Computed values

Task: estimate the r²SCAN+U result for AgMgCrCl₆ (space group P3̄1c).
Answer: net magnetic moment μ 0.33 μB/atom

Task: estimate the r2SCAN result for AgCrGeSe₃ (space group Cmcm).
Answer: net magnetic moment μ 0.00 μB/atom

Task: estimate the r2SCAN result for V₂NiP₃ (space group C2/m).
Answer: net magnetic moment μ 0.00 μB/atom

Q: What does r²SCAN+rVV10 give for K₃BiPu₂S₆ (space group C2/m)?
A: The net magnetic moment μ is 0.00 μB/atom.

Task: estimate the r²SCAN+U result for Li2Mg3MnO6 (space group C2/m).
Answer: net magnetic moment μ 0.25 μB/atom

Q: What does r2SCAN give for Ba6Os2ON6 (space group R-3)?
A: The net magnetic moment μ is 0.13 μB/atom.

Q: What does r²SCAN+rVV10 give for Cr₂Te₂Se (space group R3̄m)?
A: The net magnetic moment μ is 0.00 μB/atom.

Q: What does r2SCAN give for CaScSn (space group P4/nmm)?
A: The net magnetic moment μ is 0.33 μB/atom.

Q: What does r2SCAN give for V₅Rh₆Si (space group Immm)?
A: The net magnetic moment μ is 0.00 μB/atom.

Task: estimate the r2SCAN result for Sr₆NiAu₂ (space group R3̄).
Answer: net magnetic moment μ 0.01 μB/atom

Q: What does r²SCAN+U give for RbMgUBr₆ (space group P3̄1c)?
A: The net magnetic moment μ is 0.33 μB/atom.

Task: estimate the r²SCAN+U result for Ra₂CrNpO₆ (space group Fm3̄m).
Answer: net magnetic moment μ 0.00 μB/atom

Task: estimate the r2SCAN result for Ti₆RhAu (space group Pm3̄).
Answer: net magnetic moment μ 0.13 μB/atom

Task: estimate the r2SCAN result for Sc₆CoPt₅ (space group Cmmm).
Answer: net magnetic moment μ 0.00 μB/atom

Task: estimate the r²SCAN+U+rVV10 result for KFe₃Cl₁₂ (space group R3c).
Answer: net magnetic moment μ 0.81 μB/atom

Task: estimate the r²SCAN+rVV10 result for K₃Mn₂PaSe₆ (space group C2/m).
Answer: net magnetic moment μ 0.00 μB/atom

Q: What does r2SCAN give for Ni₅GaSe₈ (space group F4̄3m)?
A: The net magnetic moment μ is 0.21 μB/atom.

Task: estimate the r2SCAN result for Y₂CrZnC (space group P4/mmm).
Answer: net magnetic moment μ 0.48 μB/atom

Task: estimate the r²SCAN+U result for MnOF (space group C2/m).
Answer: net magnetic moment μ 0.00 μB/atom

Q: What does r2SCAN give for ZrCoRhGa (space group F4̄3m)?
A: The net magnetic moment μ is 0.00 μB/atom.

Task: estimate the r²SCAN+U result for RbUMoO6 (space group Imma).
Answer: net magnetic moment μ 0.11 μB/atom

Q: What does r²SCAN+rVV10 give for YMnInS3 (space group Pnma)?
A: The net magnetic moment μ is 0.00 μB/atom.

Task: estimate the r²SCAN+U result for CoGaTeO₆ (space group C2/c).
Answer: net magnetic moment μ 0.00 μB/atom

Q: What does r²SCAN+rVV10 give for CuNiMnSe₃ (space group P2₁/m)?
A: The net magnetic moment μ is 0.41 μB/atom.